HSE06 on r2SCAN geometries gives an O atom (bonded to 4 In at 2.15 to 2.35 Å) in amorphous InGaZnO4 (cooled at 3 K/ps) (defect-free, quenched sample 5) (remark: such values missed their lab check; a learned potential made the glass) a quadrupole coupling C_Q of ¹⁷O of 3.18 MHz.